DFT results

the reaction CO2* → CO* + O* on Ru(0001) precovered with 9.8 CO per nm² (1.02 nm² cell) was studied in r2SCAN+rVV10//rev-vdW-DF2 (remark: the same calculation in rev-vdW-DF2 missed its lab check on clean surfaces' barriers; the barrier may be too high, as the path starts above the reactants' lowest state; any barrier to entering the layer is left out), where its energy of the transition state relative to the gas-phase reactant equals 0.16 eV.
the reaction Mo(C6H6)2* → Mo(C6H6)* + C6H6* on Mo(110) precovered with 1.7 C6H6 per nm² (1.75 nm² cell) was studied in optB88-vdW//rev-vdW-DF2 (remark: the same calculation in rev-vdW-DF2 missed its lab check on clean surfaces' barriers; DFT didn't follow the whole path), where its energy of the transition state relative to the gas-phase reactant equals -1.98 eV.